Simulation summary

NbNaO2 [P63/mmc], (11-20) surface plane, d_slab = 6.0 Å / SevenNet-0 (machine-learned potential) / surface energy: 1.39 J/m2
NiRuSi4 [P4/mmm], (101) surface plane, d_slab = 6.4 Å / PET-OMat-S (machine-learned potential) / surface energy: 1.12 J/m2
Ga2Al2C3 [R-3m], (11-20) surface, 5.0 Å film / PBE+D3(BJ) (remark: doubtful: it includes the strain energy of another functional's geometry) / surface energy: 2.01 J/m2
B1 HfC, (001) surface plane, d_slab = 9.2 Å / DFT (PBE) (remark: doubtful: it includes the strain energy of another functional's geometry) / surface energy: 1.76 J/m2 [experimental value: HfC (phase not stated): mean surface energy = 1.825 J/m² (1773 K, multiphase equilibrium)]
PdPtFe2 [I4/mmm], (100) surface plane, d_slab = 3.8 Å / EAM (force field) / surface energy: 2.19 J/m2
orthorhombic PtSi [Pnma], (010) surface plane, d_slab = 7.2 Å / DFT (PBE) / surface energy: 1.55 J/m2
SnHfS4 [Imma], (110) surface plane, d_slab = 10.3 Å / PET-MAD-S 1.6 (machine-learned potential) / surface energy: 0.52 J/m2
PdMgO2 [R-3m], (10-10) surface plane, d_slab = 4.4 Å / DFT-LDA (remark: doubtful: it includes the strain energy of another functional's geometry) / surface energy: 1.33 J/m2
Al2NiCo [P21], (001) surface plane, d_slab = 13.7 Å / DFT (PBE) (remark: doubtful: it includes the strain energy of another functional's geometry) / surface energy: 2.42 J/m2
Mo, (110) surface plane, d_slab = 17.9 Å / spline MEAM (force field) / surface energy: 2.62 J/m2 [experimental value: Mo (Im-3m): mean surface energy = 1.96 J/m² (at melting point)]
rock-salt InN [Fm-3m], (001) surface plane, d_slab = 7.0 Å / SevenNet-l3i5 (machine-learned potential) / surface energy: 0.62 J/m2
trigonal Te [P3221], (0001) surface, 13.9 Å film / DFT (PBE) / surface energy: 0.46 J/m2